First-principles data

When the band of the Mo-Si stretch of Si bonded to two Ge, Mo and Si (mixed with the motion of the slab's own bonds; one mode per cell) at the reacting site after the step Si-H* + MoO2Cl2 → Si-MoO2Cl* + HCl on Si0.5Ge0.5(100)-(2×1), with one H on each dimer atom (1.2 nm² cell) is calculated with r²SCAN+rVV10 (remark: one random arrangement of the alloy; the product may have lower forms; less sure, as it couples to atoms that were held), the share of the named motion in the band is 57 %.
We ran DFT-HSE06 on an O vacancy near the interface of orthorhombic Hf0.5Zr0.5O2(100) on amorphous SiO2 (1.8 Å into the orthorhombic Hf0.5Zr0.5O2 from interface 1, total charge +2, reaction: H in the O vacancy + H on a nearby anion → the vacancy + H2) (remark: one path at one site in one model; the vacancy has moved by the end; may include a change elsewhere in the stack; the reactants have a lower arrangement; not checked against measurements) and found that its reaction energy (final less initial state) is -2.87 eV.